Calculated properties

With PET-OMat-S (machine-learned potential), we obtain for V2MoMn in Fm-3m a volume of 13.2 Å³/atom.
Calculations on the (100) surface of Cr2As in P4/nmm (5.2 Å film) with PBEsol (remark: doubtful) yield a net magnetic moment of 1.33 μB/atom.
Calculations on a neutral Y vacancy in Sr3Mg4Y in P4/mmm (32-atom cell, from the pure elements) with r2SCAN yield a formation energy of 1.57 eV.
Calculations on C substituting for N in RaHN in I4mm (1 in 8) with SCAN+rVV10 (remark: doubtful: it includes the strain energy of another functional's geometry) yield a substitution energy of 3.48 eV.
With LDA, we obtain for the (11-20) surface of Au2GeSb in R-3m (5.9 Å film) a work function of 4.96 eV.
Calculations on Sn2Pb3Se4Te(11-20) in R3m (6.5-Å-thick slab) with r2SCAN yield an ionization energy of 4.57 eV.
With MS0, we obtain for the (0001) surface of hcp Sn in P63/mmc (10.7 Å film) a surface energy of 0.43 J/m2. Experiment gives Sn (I41/amd) a mean surface energy of 0.685 J/m² (in Sn vapour, wire stretching).
Calculations on a neutral tin antisite on the platinum site (SnPt) in tin platinum sulfide (Sn3Pt2S10) in P-3m1 (pure-element reservoirs, 45-atom supercell) with r2SCAN+D3(BJ) yield a formation energy of -0.43 eV.
Calculations on a neutral Mo vacancy in VMoF6 in R-3 (32-atom cell) with LDA (remark: doubtful: the moment doesn't fit the electron count, so bands are partly filled on this k-mesh) yield a net spin moment of the cell of 9.569 μB and a largest spin moment on one atom of 2.203 μB.
With HSE06@PBE, we obtain for a 2D sheet of hafnium tin sulfide (HfSn2S6) in C2/m (1-layer) a calculated band gap of 1.94 eV.
Calculations on a (100) slab of scandium zirconium oxide (Sc6Zr2O) in C2/m (5.8-Å-thick slab) with PBEsol yield a density of states within about 0.2 eV of the Fermi level of 1.116 states/eV per atom.
With HISS, we obtain for cobalt zinc tin oxide (CoZnSnO4) in Imma a largest spin moment on one atom of 2.699 μB.
Calculations on a neutral indium interstitial (In_i) in molybdenum indium sulfide (Mo3InS3) in P6_3/m (pure-element reservoirs, 28-atom supercell) with r2SCAN yield a formation energy of 0.88 eV.
Calculations on palladium platinum boride (Pd2PtB2) in C2 with PBEsol yield a volume of 11.9 Å³/atom.
Calculations on a (101) slab of Pd-Tl compound PdTl2 in I4/mcm (4.4-Å-thick slab) with SG4 yield a work function of 3.79 eV.
With LDA, we obtain for a neutral Sc vacancy in Sc2Ga2GeO8 in C2/m (26-atom cell, from the pure elements) (remark: doubtful: it includes the strain energy of another functional's geometry) a formation energy of 13.95 eV.
Calculations on PtCu6 in I4/mmm with HISS yield a calculated band gap of 0.00 eV.
Calculations on a neutral Co vacancy (next to 3 Co and 7 Zn) in CaCo5Zn7 in C2 (26-atom cell, from the pure elements) with HSE06 (remark: doubtful: it includes the strain energy of another functional's geometry) yield a formation energy of 1.33 eV.
With LDA, we obtain for Cd substituting for Cr in Rb2CrH5 in P4/mmm (1 in 4) (remark: not the ground state) a substitution energy of 0.64 eV.
Calculations on the Mo-W-Au compound Mo3WAu8 in Imm2 with r2SCAN yield a density of 16.93 g/cm³, a mean distance to the nearest neighbour of 2.751 Å, a lattice constant a of 8.524 Å, a lattice constant b of 9.405 Å, a lattice constant c of 5.010 Å and a mean distance from Mo to its 12 nearest neighbours of 2.862 Å.
Calculations on hafnium zirconium oxide (Hf3Zr5O4) in Imm2 with r2SCAN+D3(BJ)-ATM yield a volume of 15.7 Å³/atom.
With r2SCAN+SOC, we obtain for a (100) slab of Pd-Au-In compound PdAu4In in C2/m (17.4-Å-thick slab) (remark: doubtful: it includes the strain energy of another functional's geometry) a surface energy of 1.07 J/m2.
With HISS, we obtain for a (100) surface slab of calcium aluminum selenide (CaAl2Se4) (thickness t ≈ 7 Å (ordered-cell indices)) a calculated smallest direct gap of 4.364 eV.
Calculations on the (110) surface of Ti5CrRh4 in P4/mmm (6.3 Å film) with PBEsol yield a mean distance to the nearest neighbour of 2.583 Å, a distance between the film's outermost nuclei of 4.552 Å and a shortest distance between two atoms of 2.518 Å.
Calculations on Sc3CP(110) in Cmcm (6.6-Å-thick slab) with r2SCAN yield a work function of 3.31 eV.
Calculations on InSiTe3 in P-31m with vdW-DF yield a calculated widest gap near the Fermi level of 0.453 eV and a calculated gap between filled and empty levels of 0.453 eV.
With LDA, we obtain for a neutral zirconium interstitial (Zr_i) in Zr-Ti-Pt compound Zr3Ti2Pt3 in P6_3/mcm (32-atom host supercell) a density of states within about 0.4 eV of the Fermi level of 1.094 states/eV per atom.
With LDA, we obtain for a neutral Sn vacancy (site 1 of 4) in a sheet of MgSn4ZnO6 (36-atom cell) (remark: doubtful) an electron affinity of 4.38 eV.
With r2SCAN, we obtain for the (110) surface of Rh5Zn4Si in P4/mmm (8.3 Å film) a density of states within about 0.2 eV of the Fermi level of 0.502 states/eV per atom.
With v2-sregTM, we obtain for the Pd-Ni-Cu compound PdNiCu2 in R-3m a density of states within about 0.2 eV of the Fermi level of 0.692 states/eV per atom, a mean Fermi velocity of 4.261 10⁵ m/s, a spin polarisation near the Fermi level of -23.44 % and a largest spin moment on one atom of 0.193 μB.
Calculations on a neutral manganese antisite on the aluminum site (MnAl) in aluminum manganese tungsten oxide (Al2MnWO8) in Cmmm (48-atom host supercell) with r2SCAN+rVV10 yield a net spin moment of the cell of 16 μB and a largest spin moment on one atom of 3.180 μB.
With LDA, we obtain for indium on the gallium site (InGa) (site 1 of 4) in AlGa2AsSb2 in Pm (substituted fraction x = 1/8) (remark: doubtful: it includes the strain energy of another functional's geometry) a substitution energy of 0.37 eV.